Computed values

r²SCAN on HSE06 geometries run on beta-Ga2O3, Co at the Ga position (CoGa), charge -1, spin 3/2, on the Ga site with 6 O at a mean 2.00 Å, about Cs symmetry, nucleus: Ga with 4 O at 1.81 to 1.87 Å, 3.34 Å from the atom with the most spin, mean of 2 alike (remark: the isotropic part lacks core polarization; in a test radical the isotropic part was over 25% off the all-electron value) finished: isotropic ⁶⁹Ga hyperfine coupling a = 3.27 MHz, axial ⁶⁹Ga hyperfine coupling b (A∥ = a + 2b) = 0.38 MHz
RPBE//r²SCAN+rVV10 run on NiAl(110) slab, initially bare, with Br surface coverage of 17.3 atoms per square nanometre, surface unit cell of 0.92 nm² (remark: a rebuilt layer, which a real surface needn't reach; r2SCAN+rVV10 missed its lab check on level shifts) finished: work function = 5.04 eV, change in work function from the unmodified surface = 0.42 eV
r²SCAN-D4//PBE0-D3(BJ) run on gas-phase reaction SiH2 → SiH + H finished: bond dissociation enthalpy at 298 K = 309.8 kJ/mol
hybrid DFT (HSE06) run on 4H-SiC (space group P6_3mc), C-H pair (C_i–H_i), 4H polytype, charge 0, spin 1/2, about Cs symmetry, nucleus: C with 4 Si at 1.88 to 1.91 Å, 3.01 Å from the atom with the most spin, mean of 2 alike finished: principal ¹³C hyperfine value (smallest in size) = 16.3 MHz, principal ¹³C hyperfine value (middle in size) = 16.4 MHz, principal ¹³C hyperfine value (largest in size) = 21.7 MHz, core-polarization part of the isotropic ¹³C hyperfine coupling = -1.18 MHz
ωB97M-V//ωB97X-D3(BJ) run on gaseous GeMe3Br, name: bromotrimethylgermane (remark: the ion is at best metastable) finished: Ge 4p share of the extra electron's orbital in the fragmented anion = 66 %, C 2p share of the extra electron's orbital in the fragmented anion = 12 %, Ge 4s share of the extra electron's orbital in the fragmented anion = 9 %, H 1s share of the extra electron's orbital in the fragmented anion = 9 %, root-mean-square radius of the extra electron's orbital in the fragmented anion = 1.9 Å
PBE0-D3(BJ)//ωB97X-D3(BJ) run on the gas-phase dissociative ionization e⁻ + Pb(OH)3 → Pb(OH)2⁺ + OH + 2 e⁻ (remark: not checked against measurements) finished: thermochemical threshold energy at 0 K = 10.29 eV
r²SCAN+rVV10 run on Si(001)-(2×1) surface covered with adsorbed chlorine, band of the antisymmetric deformation of GeH3 bonded to Ge (2 modes per cell) at the reacting site after the step GeH4(g) + Cl* → GeH3* + HCl(g) (at a surface Ge atom next to Si), 2.4 nm² supercell (remark: not checked against measurements; this method's intensities are noisy on Si and Ge, and weak ones by twofold or more; the product may have lower forms) finished: infrared intensity (per cell, field normal to the surface) = 0.2 km/mol
DFT (r2SCAN) run on wurtzite-type GaN with lutetium substituted on 33.3% of the cation sites, (0001) thin film under -3% biaxial strain, one quasirandom Ga32Lu16N48 supercell (remark: not checked against measurements) finished: static permittivity perpendicular to c (at fixed strain) = 10.10, static permittivity along c (at fixed strain) = 11.68
DFT-PBEsol run on wurtzite GaN alloyed with Mg and Hf at 25% and 25% of the cation sites, respectively, cell and ions relaxed to zero stress, single Ga24Mg12Hf12N48 SQS cell (remark: not checked against measurements) finished: electromechanical coupling kt² = 22.7 %
rev-vdW-DF2 run on H-transfer step from adsorbed CH3NH to the Ru(10-11) surface, CH3NH* → CH3N* + H* finished: N-H distance in the transition state (breaking bond) = 1.43 Å, magnitude of the transition state's imaginary frequency (rigid slab) = 1173 cm-1, net Bader charge on the adsorbate in the transition state = -0.47 e, zero-point correction to the forward barrier = -0.22 eV
r²SCAN+rVV10 on rescaled r²SCAN geometries run on Rh (space group Fm-3m), N trapped at a vacancy, N coordinated by 5 Rh (remark: not checked against measurements) finished: binding energy of interstitial N to the vacancy (positive if they attract, without zero-point energy) = 0.93 eV, binding energy of interstitial N to the vacancy (positive if they attract, with zero-point energy from r2SCAN) = 0.92 eV
r²SCAN + Landauer transport run on Al at the Σ5 (210)[001] symmetric tilt grain boundary in fcc Cu, substituting for Cu, 1.17 solute atoms per nm² (remark: this method missed its lab check on pure metals' clean boundaries; may not be converged) finished: specific resistance added to the clean boundary's = -0.011 fΩ m², specific resistance = 0.130 fΩ m², mean electron reflection probability = 13.1 %, Landauer conductance per area = 1.005 ×10¹⁵ S/m²
rev-vdW-DF2//r²SCAN+rVV10 run on clean bixbyite Y2O3(111), reaction YCl3* + TMEDA(g) → YCl3(TMEDA)* (TMEDA = tetramethylethylenediamine) at a top Y atom (originally bonded to 5 O), surface unit cell of 1.94 nm² (remark: not checked against measurements; a state may be metastable) finished: reaction energy of the ligand's uptake = 0.18 eV
r²SCAN ΔSCF on r²SCAN+rVV10 geometries run on bare TiN (100) substrate, surface Ti atom (bonded to 5 N, and to Cl of the adsorbate; level with the adsorbate-free surface's top heavy atom) beside the adsorbed product of the step SiMe3Cl → SiMe3* + Cl*, at a coverage of 0.86/nm² (remark: its lab check passed, but had no case like this; the product may have lower forms) finished: core-level Ti 2p3/2 binding-energy shift (relative to the substrate's own line) = 0.43 eV, initial-state part of the Ti 2p3/2 shift (relative to the substrate's own line) = 0.53 eV, final-state (screening) part of the Ti 2p3/2 shift (relative to the substrate's own line) = -0.10 eV
r²SCAN+rVV10 run on polar orthorhombic (Pca21) HfO2 with La on 12.5% of the cation sites, Ce on 6.25% of the cation sites and compensating vacancies on 3.12% of the O sites, stress-free, one quasi-random Hf26La4Ce2O62 cell, lowest unconstrained path found for polarization reversal in 32 formula units (remark: the polar phase is strongly distorted) finished: volume per cation site (at the transition state) = 34.97 Å³, calculated band gap (at the transition state) = 2.05 eV
hybrid DFT (HSE06) run on Ti6O (space group P-31c), r2SCAN structure finished: mean Fermi velocity = 3.19 ×10⁵ m/s